Calculated properties

Crystal	Symmetry	Case	observed	Method	Remark	Surface energy [J/m²]
Fe5Ge	P-3m1	(11-20) surface, 8.0 Å film	-	HSE	doubtful: it includes the strain energy of another functional's geometry	1.66
cubic Nb	Fd-3m, No. 227	(1 1 1) facet, 15.4 Å film	Nb (Im-3m): mean surface energy = 2.1 J/m² (high temperature, printed temperature unit doubtful)	vdW-DF2	doubtful: it includes the strain energy of another functional's geometry	2.04
tetragonal ordered In0.5Ga0.25Al0.25Te	I-42m, No. 121	(1 0 0) facet, 12.4 Å film	-	N12	doubtful: it includes the strain energy of another functional's geometry	0.10
rhombohedral VTlF2	R-3m, No. 166	(11-20) facet, 8.2 Å film	-	HSE	doubtful: it includes the strain energy of another functional's geometry	0.60